DFT results

Calculations on a Sb dopant on a Sn site (Sb_Sn) (next to 1 S, 3 Se and 2 Te) in orthorhombic Sn2SSe2Te (Imm2, no. 44) (1-in-12 replacement) with HSE yield a DOS within ~0.4 eV of E_F of 0.101 states/eV per atom. With HSE12, we obtain for a vanadium dopant on a Cr site in tetragonal ScCrO4 (I4_1/amd, no. 141) (1-in-6 replacement) a DOS within ~0.4 eV of E_F of 0.000 states/eV per atom, a total magnetic moment per cell of 5 μ_B and a maximum local spin moment of 0.861 μ_B. With rMS-RPBEl, we obtain for orthorhombic TiV5W6 (Immm, no. 71) a DOS within ~0.4 eV of E_F of 0.982 states/eV per atom. Calculations on monoclinic TaSn2S3Se3 (Cm, no. 8) with DFT-LDA (remark: doubtful: the average over energy may be far from the value at the Fermi level itself, and can even change the other way) yield a DOS within ~0.4 eV of E_F of 0.281 states/eV per atom. With GGA-PBEsol, we obtain for monoclinic K2RuBr6 (C2/m, no. 12) a DOS within ~0.4 eV of E_F of 0.464 states/eV per atom, a spin polarization around the Fermi energy of -73.25 % and a maximum local spin moment of 1.325 μ_B. With BEEF-vdW, we obtain for tetragonal Ag15In4Sn (P4/mmm, no. 123) a DOS within ~0.4 eV of E_F of 0.303 states/eV per atom. With HSEsol, we obtain for a neutral As-site vacancy (V_As) in orthorhombic GaAlNAs (P222_1, no. 17) (supercell of 32 atoms) a DOS within ~0.4 eV of E_F of 0.119 states/eV per atom. Calculations on a neutral O-site vacancy (V_O) in tetragonal Sc2Ti2Sn2O (I4/mmm, no. 139) (supercell of 35 atoms) with BEEF-vdW yield a DOS within ~0.4 eV of E_F of 0.938 states/eV per atom. With GGA-PBEsol, we obtain for a Co dopant on a vanadium site (Co_V) in rutile vanadium(IV) oxide (P4_2/mnm, no. 136) (12.5% Co-doped) a DOS within ~0.4 eV of E_F of 0.530 states/eV per atom, a spin polarization around the Fermi energy of 53.30 %, a total magnetic moment per cell of 4.931 μ_B and a maximum local spin moment of 0.745 μ_B. Calculations on MoIr2Co (Amm2) with r²SCAN+rVV10 yield a DOS within ~0.4 eV of E_F of 0.583 states/eV per atom, a spin polarization around the Fermi energy of 11.96 % and a maximum local spin moment of 1.544 μ_B. With OFR2, we obtain for a neutral Hf interstitial in Hf6PdAs2 (P31m) (27-atom cell) a DOS within ~0.4 eV of E_F of 0.674 states/eV per atom. With HSE, we obtain for a Sn dopant on a Sc site (Sn_Sc) in AlB2-type scandium diboride (1-in-8 replacement) a DOS within ~0.4 eV of E_F of 0.242 states/eV per atom.